First-principles data

antipolar orthorhombic (Pbca) HfO2 with La on 12.5% of the cation sites and Mo on 6.25% of the cation sites, stress-free, one quasi-random Hf26La4Mo2O64 cell by r2SCAN meta-GGA (remark: not checked against measurements) -> relative energy (polar Pca2_1 phase = 0) 7.2 meV per formula unit
asymmetric 32-degree grain boundary with boundary planes (3̄ 2̄ 3) and (1̄ 3̄ 8) in theta-phase CuAl₂ by r2SCAN meta-GGA -> largest interstitial site radius, center to nearest nucleus 2.12 Å
Si₄O₅N₂ in the amorphous state, one Cl2 molecule, most stable site in a single supercell, center 3.03 Å from the nearest unperturbed host atom, shortest guest–host distance d(Cl–O) = 2.96 Å by r²SCAN on r²SCAN+rVV10 geometries (remark: not checked against measurements; a learned potential made the glass; for the intact gas, which may also react with the glass) -> E(host + dissolved gas) − E(host) − E(free gas) -0.01 eV
formation of [Sb(C₂H₃O₂)(OH)₂(H₂O)] from [Sb(OH)₃] and C₂H₄O₂ in aqueous solution, ligand, in any protonation state: acetate by PBE0-D3(BJ)/SMD//B3LYP-D4 with no outer waters (remark: not checked against measurements, and ωB97M-V/SMD's mean absolute error on binding constants is 8.1 log units) -> decadic logarithm of K_eq at 25 °C -1.8
scission of the Si-N bond of Si(OH)F₂-NHSiH₃ (a Si3N4 model cluster) by HF₂⁻ in aqueous solution, 3 extra explicit H2O, [etchant] = 1 M, associative pathway by LC-ωPBE-D3(BJ)/SMD//B3LYP-D4 (remark: this method missed its lab check; the change with temperature is unreliable; ωB97M-V's Si-N barriers are far below those from measured etch rates) -> common logarithm of the transition-state theory (TST) rate per bond per second in 1 molar etchant at 80 °C 7.0
amorphous HfO2 with 6.7 OH per nm², tetrakis(dimethylamido)hafnium adsorbed on a full inhibitor layer of pivalic acid (bound by tBuCOOH + OH* → C5H9O2* + H2O; 3.3 per nm²), 1.19 nm² cell, gas at 10 Pa by transition-state theory on r²SCAN+rVV10 (remark: not checked against measurements; one patch of a glass that a learned potential made; with estimated vibrations) -> log10 of the equilibrium site occupancy (fraction of sites) by the intact molecule at 250 °C, neglecting reactions -10.0
two-atom system of uncharged Y and Re in free space, head-on impact, CM-frame energies, lowest electronic state obtained by scalar-relativistic r²SCAN (remark: not checked against measurements) -> r_min at 300 eV 0.939 Å, r_min at 1000 eV 0.703 Å, r_min at 3000 eV 0.517 Å
Cu₂O(100) slab with 5.6 bridge-bonded OH per nm² (native Cu oxide model), reaction O-H* + Ru(C6H6)(chd) → O-Ru(chd)(C6H6·H)* (Ru(C6H6)(chd) = (benzene)(1,3-cyclohexadiene)ruthenium), A = 1.43 nm² per cell by optB88-vdW//r²SCAN+rVV10 (remark: r2SCAN+rVV10 missed its lab check on barriers; a lower path may exist) -> E_TS − E_IS, with the adsorbed state as initial state (IS) 1.73 eV, transition-state level, with the zero of energy at the separated reactants 0.75 eV